- RhGa4 in #114, (001)-oriented surface, slab thickness = 9.7 Å: OFR2 (remark: doubtful) density of states within about 0.2 eV of the Fermi level 0.276 states/eV per atom